| crystal | symmetry | case | functional | result |
|---|---|---|---|---|
| ScNi2B2C | #139 | (100) face, 6.7 Å film | LDA | density of states within about 0.2 eV of the Fermi level 0.583 states/eV per atom |
| BaSrBi | #129 | - | r2SCAN+rVV10 | volume 41.8 Å³ per atom |